formula; symmetry; system; theory; remark; surface energy [J/m2]
orthorhombic CoLaC2 (110); Amm2; film 11.8 angstroms in thickness; BEEF-vdW; doubtful: it includes the strain energy of another functional's geometry; 1.30
La3Pd2CuIn3; P-62m; (10-10) surface, 13.2 Å film; PBEsol; -; 1.22